Formula & System & Functional & Remark & ¹⁷O quadrupole coupling constant (C_Q) [MHz] \\
\hline
low-density amorphous InGaZnO$_{4}$ (5.53 g/cm³) & O atom (bonded to 3 In and 1 Ga; 3.68 Å from the defect) at interstitial H (charge -1; as a hydroxyl; nearest metals Ga at 2.4 Å, Zn at 2.5 Å, Zn at 2.5 Å, Zn at 2.9 Å and Ga at 3.1 Å) & LAK on r2SCAN geometries & such values missed their lab check; a learned potential made the glass; it may ionize in a larger cell; metals trap two of the electrons, and in HSE06 such forms are almost never as stable as charge +1; includes a lasting rearrangement of the glass & -2.24 \\